| compound | symmetry | theory | formation energy per atom [eV/atom] |
|---|---|---|---|
| yttrium platinum gold silicide (Y2Pt3AuSi4) | P-4m2 | r²SCAN | -1.0 |
| ZrCoPtZn | F-43m | r²SCAN | -0.6 |
| C6H6CuN2O4 | C2/c | r2SCAN+rVV10 | -0.4 |
| BaAg2Au | R-3m | r²SCAN | -0.3 |
| Mn-Co compound MnCo3 | P4/mmm | r²SCAN | -0.1 |
| La-Ga-Al compound La6GaAl2 | Immm | r²SCAN | -0.3 |
| FeCuP6 | C2/m | r²SCAN | -0.2 |
| palladium(II) sulfate | P4_2/m | r²SCAN | -1.1 |